r2SCAN+rVV10//rev-vdW-DF2 gives CH<sub>3</sub>C(CH<sub>2</sub>)(CH<sub>3</sub>)NH<sub>2</sub>(a) → CH<sub>3</sub>C(CH)(CH<sub>3</sub>)NH<sub>2</sub>(a) + H(a) on the Ru(0001) facet (remark: the same calculation in rev-vdW-DF2 missed its lab check) an activation energy from the adsorbed reactant of 0.36 eV.
r2SCAN+rVV10//rev-vdW-DF2 gives decomposition of adsorbed Ti(NH<sub>3</sub>)Cl<sub>2</sub> to adsorbed TiCl<sub>2</sub> and adsorbed NH<sub>3</sub> on N/Ti-terminated TiN(100) (remark: the same calculation in rev-vdW-DF2 missed its lab check) an activation energy from the adsorbed reactant of 0.23 eV.
rev-vdW-DF2 gives the reaction cyclo[C(CHC)CHCHCHCH]* → CHCHCHC(CH)CHC* on Rh(111) precovered with 4.0 CO per nm² (1.01 nm² cell) (remark: this method missed its lab check on clean surfaces' barriers) an activation energy from the adsorbed reactant of 1.14 eV, a reverse activation barrier from the adsorbed product of 0.49 eV and a change in transition-state energy from the clean surface, with both energies relative to the gas of -0.22 eV.
optB88-vdW//rev-vdW-DF2 predicts that the CH<sub>3</sub>CO* fragmentation step giving CH<sub>3</sub>* + CO* on an Mo(321) slab (remark: the same calculation in rev-vdW-DF2 missed its lab check) has an activation energy from the adsorbed reactant of 1.24 eV.
rev-vdW-DF2 predicts that CH<sub>3</sub>I(a) → CH<sub>3</sub>(a) + I(a) on the Co(0001) facet (remark: this method missed its lab check) has an activation energy from the adsorbed reactant of 0.43 eV and an E<sub>a</sub>,app (from the gas-phase reactant) of -0.52 eV.
r2SCAN+rVV10//rev-vdW-DF2 predicts that CH<sub>2</sub>CH* → CH<sub>2</sub>* + CH* on the Si-terminated C49-TiSi<sub>2</sub>(021) surface (a < c < b) (remark: the same calculation in rev-vdW-DF2 missed its lab check; the barrier may be too low, as DFT didn't follow the whole path) has an activation energy from the adsorbed reactant of 0.93 eV.
optB88-vdW//rev-vdW-DF2 predicts that the elementary step Ti(C<sub>2</sub>H<sub>5</sub>)F<sub>3</sub>* → TiF<sub>3</sub>* + C<sub>2</sub>H<sub>5</sub>* on Al-terminated γ-phase TiAl(110) (remark: the same calculation in rev-vdW-DF2 missed its lab check) has an activation energy from the adsorbed reactant of 1.02 eV.
r2SCAN+rVV10//rev-vdW-DF2 gives the reaction Sc(acac)* → Sc* + acac* on Sc/Si-terminated ScSi(010) (axes c < a < b) (acac: acetylacetonate) (remark: the same calculation in rev-vdW-DF2 missed its lab check; the program warned about an electronic state) an activation energy from the adsorbed reactant of 2.65 eV.
r2SCAN+rVV10//rev-vdW-DF2 predicts that the CH<sub>3</sub>C(CH<sub>2</sub>)O* fragmentation step giving CH<sub>3</sub>CO* + CH<sub>2</sub>* on an Cu(111) slab (remark: the same calculation in rev-vdW-DF2 missed its lab check) has an activation energy from the adsorbed reactant of 1.61 eV.
rev-vdW-DF2 predicts that the surface reaction CH<sub>4</sub>_ads → CH<sub>3</sub>_ads + H_ads on RhAl(110), Al/Rh termination (remark: this method missed its lab check) has an activation energy from the adsorbed reactant of 0.80 eV and an E<sub>a</sub>,app (from the gas-phase reactant) of 0.68 eV.
optB88-vdW//rev-vdW-DF2 predicts that the reaction Mo(N(CH3)2)2(NH)* → Mo(N(CH3)2)(NH)* + N(CH3)2* on Mo/N-terminated β-Mo2N(001) (remark: the same calculation in rev-vdW-DF2 missed its lab check; only an estimate, as no saddle converged) has an activation energy from the adsorbed reactant of 0.54 eV.
r2SCAN+rVV10//rev-vdW-DF2 gives cyclo[CH(SiCl)CHCHCHCH]* + * → cyclo[CH(Si)CHCHCHCH]* + Cl* on CoSi<sub>2</sub>(110) (Co/Si-terminated) (remark: the same calculation in rev-vdW-DF2 missed its lab check) an activation energy from the adsorbed reactant of 0.76 eV.
r2SCAN+rVV10//rev-vdW-DF2 gives the reaction NO* → N* + O* on Si-terminated NbSi2(10-12) (remark: the same calculation in rev-vdW-DF2 missed its lab check; the surface itself rearranges) an activation energy from the adsorbed reactant of 0.42 eV.
RPBE//rev-vdW-DF2 predicts that the elementary step AlCl4* + * → AlCl3* + Cl* on RuAl(100) with Al termination has an activation energy from the adsorbed reactant of 0.16 eV.
rev-vdW-DF2 predicts that CH<sub>3</sub>C(CH<sub>2</sub>)CH<sub>2</sub>_ads → CH<sub>3</sub>C(CH)CH<sub>2</sub>_ads + H_ads on silicon-terminated Mo<sub>3</sub>Si(110) (remark: this method missed its lab check) has an activation energy from the adsorbed reactant of 0.88 eV.
r2SCAN+rVV10//rev-vdW-DF2 predicts that the reaction Cu(acac)2* → Cu(acac)* + acac* on Al-terminated θ-CuAl2(001) precovered with 10.9 O per nm² (1.83 nm² cell, acac: acetylacetonate) (remark: the same calculation in rev-vdW-DF2 missed its lab check on clean surfaces' barriers; the surface itself rearranges; the layer rearranges into a lower form than its reference; an adsorbed state may be short-lived; it may split as it lands; the layer has a lower arrangement that the search missed; counts from the reactant's rearranged layer; the top may be too high, as its layer is in a higher form than the reactant's; only an estimate, as no saddle converged; further bonds break past the saddle) has an activation energy from the adsorbed reactant of 0.19 eV.
r2SCAN+rVV10//rev-vdW-DF2 predicts that CH<sub>3</sub>(a) → CH<sub>2</sub>(a) + H(a) on the W(110) facet (remark: the same calculation in rev-vdW-DF2 missed its lab check) has an activation energy from the adsorbed reactant of 0.62 eV.
optB88-vdW//rev-vdW-DF2 gives the elementary step SiHF<sub>2</sub>* → SiHF* + F* on Si-terminated MoSi<sub>2</sub>(10-11) (hexagonal phase) (remark: the same calculation in rev-vdW-DF2 missed its lab check; the surface itself rearranges; a pose with a barely broken bond is lower) an activation energy from the adsorbed reactant of 0.01 eV.
r2SCAN+rVV10//rev-vdW-DF2 predicts that the reaction Co(CH3CH(CH2)CH3)Cl* → CoCl* + CH3CH(CH2)CH3* on Al/Co-terminated CoAl(110) (remark: the same calculation in rev-vdW-DF2 missed its lab check; the energy of spin polarization is rev-vdW-DF2's; the program warned about an electronic state; may be too high, as its change with spin is borrowed; the slab's lower magnetic state isn't used) has an activation energy from the adsorbed reactant of 0.48 eV.
rev-vdW-DF2 predicts that NH<sub>2</sub>(a) → NH(a) + H(a) on the Ni(111) facet (remark: this method missed its lab check) has an activation energy from the adsorbed reactant of 0.74 eV.
rev-vdW-DF2 gives Ta(NH<sub>2</sub>)(HI)I* → Ta(NH<sub>2</sub>)I* + HI* on the N-terminated ε-TaN(10-11) surface (remark: this method missed its lab check; only an estimate, as no saddle converged) an activation energy from the adsorbed reactant of 0.29 eV.
r2SCAN+rVV10//rev-vdW-DF2 gives the surface reaction SiCl<sub>3</sub>N(CH<sub>3</sub>)<sub>2</sub>* → SiCl<sub>2</sub>N(CH<sub>3</sub>)<sub>2</sub>* + Cl* on the Ni-terminated δ-Ni<sub>2</sub>Si(100) surface (axes b < a < c) (remark: the same calculation in rev-vdW-DF2 missed its lab check) an activation energy from the adsorbed reactant of 0.45 eV and an E<sub>a</sub>,app (from the gas-phase reactant) of -1.26 eV.
rev-vdW-DF2 predicts that CH<sub>3</sub>Cl_ads → CH<sub>3</sub>_ads + Cl_ads on aluminum-terminated Al<sub>3</sub>Ti(110) (remark: this method missed its lab check) has an activation energy from the adsorbed reactant of 0.72 eV and an E<sub>a</sub>,app (from the gas-phase reactant) of 0.40 eV.
optB88-vdW//rev-vdW-DF2 gives CH<sub>3</sub>_ads → CH<sub>2</sub>_ads + H_ads on aluminum-terminated Al<sub>3</sub>Ta(110) (remark: the same calculation in rev-vdW-DF2 missed its lab check) an activation energy from the adsorbed reactant of 1.65 eV.